First-principles data

r²SCAN predicts that Al4Zr2C5 (R-3m) (+1.5% biaxial strain in the (10-10) plane) has a (10-10) out-of-plane strain of -0.749 %.